BAs (F-43m), under a constant hydrostatic pressure of 8 GPa, in tension along [100], other stresses relaxed, stress and strain counted from the hydrostatic state | r²SCAN | separation of the boron–arsenic neighbours most extended by the load at 0% applied tensile strain 2.037 Å | separation of the boron–arsenic neighbours most extended by the load at 1% applied tensile strain 2.041 Å | separation of the boron–arsenic neighbours most extended by the load at 2.5% applied tensile strain 2.047 Å | separation of the boron–arsenic neighbours most extended by the load at 5% applied tensile strain 2.059 Å | separation of the boron–arsenic neighbours most extended by the load at 7.5% applied tensile strain 2.072 Å | separation of the boron–arsenic neighbours most extended by the load at 10% applied tensile strain 2.086 Å